Computed values

With rev-vdW-DF2, we obtain for the CO(ads) layer on NiSi(010) (Ni/Si-term., b < a < c) (1.16 nm² cell) a work function (0.9 per nm²) of 5.08 eV, a mean Bader charge per adsorbate (0.9 per nm²) of -0.19 e, a work function (3.5 per nm²) of 5.28 eV, a mean Bader charge per adsorbate (3.5 per nm²) of -0.55 e, a work function (5.2 per nm²) of 5.33 eV and a mean Bader charge per adsorbate (5.2 per nm²) of -0.43 e.
With r2SCAN+rVV10, we obtain for pseudomorphic Ti on monolayer WSe2 (3 monolayers) a work function of 3.64 eV, a shortest distance from the first layer to substrate Se of 2.54 Å, a magnitude of the top layer's Hirshfeld spin moment per atom of 2.06 μB and a top layer's d-band centre relative to the Fermi level of 1.32 eV.
With rev-vdW-DF2, we obtain for CN(ads) on Ru(10-15) (1.35 nm² cell) (remark: lies above a mixture of thinner and denser layers in rev-vdW-DF2) a work function (10.3 per nm²) of 7.36 eV and a mean Bader charge per adsorbate (10.3 per nm²) of -0.66 e.
Calculations on an adlayer of atomic H on Si/Ti-terminated C54-TiSi2(131) (axes a < b < c) (1.11 nm² cell) with rev-vdW-DF2 (remark: the surface itself rearranges) yield a work function (21.7 per nm²) of 4.45 eV, a mean Bader charge per adsorbate (21.7 per nm²) of -0.58 e, a work function (23.5 per nm²) of 4.55 eV and a mean Bader charge per adsorbate (23.5 per nm²) of -0.58 e.
With rev-vdW-DF2, we obtain for N(CH3)2/θ-CuAl2(001), Al-terminated surface (1.46 nm² cell) a work function (0.7 per nm²) of 3.62 eV, a mean Bader charge per adsorbate (0.7 per nm²) of -0.94 e, a work function (1.4 per nm²) of 3.34 eV, a mean Bader charge per adsorbate (1.4 per nm²) of -0.93 e, a work function (2.1 per nm²) of 3.03 eV and a mean Bader charge per adsorbate (2.1 per nm²) of -0.95 e.
With r2SCAN meta-GGA, we obtain for a suspended (111)-oriented film, 4.95 nm in thickness, of Al3Sc (space group No. 221) (21 atomic layers) (remark: this method missed its lab check on elements' work functions) a work function of 4.39 eV.
With PBEsol on rescaled r2SCAN geometries, we obtain for a free-standing 0.82 nm diameter [001] nanowire of TiSi (space group Pnma) (18 atoms per repeat, as Ti9Si9) (remark: this method missed its lab check on elements' work functions) a work function of 4.18 eV.
With rev-vdW-DF2, we obtain for N(CH3)2 on Ni-terminated delta-Ni2Si(100), cell setting b < a < c (1.05 nm² cell) (remark: a forced packing, past saturation) a work function (6.7 per nm²) of 3.58 eV and a mean Bader charge per adsorbate (6.7 per nm²) of -0.48 e.
Calculations on an adlayer of Me-amd on Si-terminated CoSi2(111) (1.12 nm² cell, Me-amd: N,N'-dimethylacetamidinate) with rev-vdW-DF2 yield a work function (3.6 per nm²) of 2.02 eV and a mean Bader charge per adsorbate (3.6 per nm²) of -0.80 e.
Calculations on a freestanding nanowire (growth direction [110], diameter 1.15 nm) of AlNi (space group No. 221) (36 atoms per repeat, as Al18Ni18) with RPBE on rescaled r2SCAN geometries (remark: this method missed its lab check on elements' work functions) yield a work function of 4.33 eV.
With r2SCAN+rVV10, we obtain for Mo(110) + 14.3 Cl/nm² (adsorbed on the bare surface) (0.84 nm² cell) (remark: a rebuilt layer, which a real surface needn't reach; this method missed its lab check on level shifts) a work function of 5.94 eV and a change in work function from the unmodified surface of 1.28 eV.
Calculations on a suspended (10-10)-oriented film, 0.51 nm in thickness, of NTa (space group No. 187) (4 atomic layers, unlike faces with the top one Ta-terminated) with PBEsol on rescaled r2SCAN geometries (remark: this method missed its lab check on elements' work functions) yield a work function (mean of the top and bottom faces) of 5.57 eV.
Calculations on atomic Si adsorbed on Si-terminated TaSi2(10-12) (1.53 nm² cell) with rev-vdW-DF2 (remark: lies above a mixture of thinner and denser layers in rev-vdW-DF2) yield a work function (2.0 per nm²) of 4.92 eV and a mean Bader charge per adsorbate (2.0 per nm²) of -0.12 e.
Calculations on a free-standing 1.11 nm thick (111) film of Ir (space group Fm-3m) (5 atomic layers, with 7.8 Cl atoms/nm² adsorbed in an ordered layer on the top face) with RPBE on rescaled r2SCAN geometries (remark: this method missed its lab check on elements' work functions) yield a work function (mean of the top and bottom faces) of 5.56 eV.
Calculations on an adlayer of OH on Si-terminated tetragonal WSi2(112) (1.24 nm² cell) with rev-vdW-DF2 yield a work function (0.8 per nm²) of 4.58 eV, a mean Bader charge per adsorbate (0.8 per nm²) of -0.81 e, a work function (2.4 per nm²) of 4.55 eV, a mean Bader charge per adsorbate (2.4 per nm²) of -0.81 e, a work function (4.8 per nm²) of 4.58 eV and a mean Bader charge per adsorbate (4.8 per nm²) of -0.81 e.
Calculations on an adsorbed layer of hydrogen atoms on the Si termination of hexagonal-phase MoSi2(10-11) (1.07 nm² cell) with rev-vdW-DF2 yield a work function (0.9 per nm²) of 4.95 eV, a mean Bader charge per adsorbate (0.9 per nm²) of -0.57 e, a work function (3.7 per nm²) of 4.73 eV, a mean Bader charge per adsorbate (3.7 per nm²) of -0.58 e, a work function (5.6 per nm²) of 4.82 eV and a mean Bader charge per adsorbate (5.6 per nm²) of -0.59 e.